Simulation summary

| compound | case | method | remark | result |
|---|---|---|---|---|
| H-covered In0.5Ga0.5P(001)-2×2 | reaction Ga(CH3)3(g) + H* → Ga(CH3)2* + CH4(g) (exchange with a surface group; the molecule's C atom bonds to the surface group's H atom, and the rest of the molecule stays on the surface) at a surface P atom, one H on each dimer, 1.28 nm² cell | transition-state theory on ωB97M-V//r2SCAN+rVV10 | not checked against measurements; one random arrangement of the alloy | log10 of the rate of crossing the barrier in s⁻¹ (from the gas at 1 Torr, per free site, 400 °C) -2.1; log10 of the rate of crossing the barrier in s⁻¹ (from the gas at 1 Torr, per free site, 550 °C) -1.6; log10 of the rate of crossing the barrier in s⁻¹ (from the gas at 1 Torr, per free site, 700 °C) -1.3; log10 of the rate constant of crossing the barrier in s⁻¹ (from the adsorbed state, 400 °C) 3.5; log10 of the rate constant of crossing the barrier in s⁻¹ (from the adsorbed state, 550 °C) 5.2; log10 of the rate constant of crossing the barrier in s⁻¹ (from the adsorbed state, 700 °C) 6.4 |
| unsupported 6-cation-layer (001) slab cleaved from ferroelectric o-HfO$_2$ (Pca21) | [001] polar axis, 1×2 in-plane supercell, 1 extra O²⁻ on the positive surface and 1 missing from the negative surface per 52 Å² | HSE06 on r2SCAN+rVV10 geometries | not checked against measurements; rough, as the bare film leaves this phase | energy change from the bare film (per pair of charges put on the faces, negative if favorable) 3.222 eV |
| HfO$_2$ in the tetragonal P42/nmc structure with Ba replacing 3.12% of the cations, charge-balanced by vacancies on 1.56% of the O sites | in-plane cell vectors of the polar phase's (111) plane scaled by -3% biaxial strain, own orientation of lowest energy, one special quasi-random Hf$_{31}$BaO$_{63}$ cell | r2SCAN+rVV10 | the tetragonal cell is distorted, and is tetragonal only on average | effective coordination number of Ba 7.9; mean bond length of Ba 2.588 Å; effective coordination number of Hf 6.6; mean bond length of Hf 2.120 Å; effective coordination number of O 3.4; mean bond length of O 2.125 Å |
| amorphous SiO2 with 4.1 OH per nm² | RuO4 adsorbed on a full inhibitor layer of 2,2,6,6-tetramethyl-3,5-heptanedione (enol) (bound by Hthd + OH* → C11H19O2* + H2O; 1.4 per nm²), less one molecule per cell,, 1.45 nm² cell | transition-state theory on r2SCAN+rVV10 | not checked against measurements; one patch of a glass that a learned potential made; the slab has a lower form; with estimated vibrations | Arrhenius activation energy of molecular desorption (250 °C) 0.50 eV; log10 of the prefactor of molecular desorption in s⁻¹ (250 °C) 15.4; log10 of the rate constant of molecular desorption in s⁻¹ (150 °C) 9.5; log10 of the rate constant of molecular desorption in s⁻¹ (250 °C) 10.6; log10 of the rate constant of molecular desorption in s⁻¹ (350 °C) 11.4 |
| [Cr(C$_3$H$_4$N$_2$)(H$_2$O)$_5$]3+ cation in aqueous media | octahedral, quartet, ligand bound by 1 ring N, protonated at ring N; ligand, in any protonation state: imidazole | B3LYP-D4/C-PCM with no outer waters | - | highest harmonic wavenumber 3789 cm-1 |
| hydroxylated α-Al2O3(0001), with 15.3 bridging OH per nm² | band of the O-H stretch of hydrogen-bonded OH bonded to two Al and Hf (2 modes per cell) at the reacting site before the step O-H* + O-HfCl3* → (O)2HfCl2* + HCl (earlier: HfCl4 binds at O-H and loses Cl as HCl), 1.4 nm² cell | r2SCAN+rVV10 | such values missed their lab check in r2SCAN+rVV10; rough for a hydrogen-bonded group | anharmonic wavenumber (Morse estimate) 3158 cm-1 |
| amorphous InGaZnO4 of low density (4.75 g/cm³) | O atom (bonded to 2 In and 2 Zn; 2.76 Å from the defect) at an O vacancy holding two H (charge 0; as two H on metals; the missing O was bonded to 1 In and 3 Zn; nearest metals Zn at 1.9 Å, In at 2.0 Å, Zn at 2.1 Å, Zn at 2.9 Å and Zn at 3.1 Å) | HSE06 on r2SCAN geometries | such values missed their lab check; a learned potential made the glass | quadrupole coupling C_Q of ¹⁷O 2.41 MHz |
| the reaction TaI5* → TaI4* + I* on Al-terminated Al3Ta(110) | - | RPBE//rev-vdW-DF2 | this method puts whole depositions too far uphill | reaction energy (each species adsorbed separately) -1.33 eV |